{"compound": "amorphous HfO2 with 6.7 OH per nm²", "system": "HfCl4 adsorbed on a full inhibitor layer of butyltrihydroxysilane (bound by Si(nBu)(OH)3 + OH* → SiC4H11O3* + H2O; 4.2 per nm²), less one molecule per cell,, 1.19 nm² cell, gas at 10 Pa", "method": "transition-state theory on optB88-vdW//r2SCAN+rVV10", "remark": "not checked against measurements; one patch of a glass that a learned potential made; the reference layer relaxed to a lower form; with estimated vibrations", "log10 of the equilibrium fractional coverage by the intact molecule at 250 °C, ignoring reactions": 0.0}